At the RPBE level, Mn substituting for Si at the (101) twin boundary in C54 TiSi₂ (1.24 solute atoms per square nanometre, a-axis shortest, c-axis longest) (remark: not checked against measurements) shows a segregation energy from the same sort of site in bulk TiSi2 (negative if bound) (most stable site) of -0.75 eV.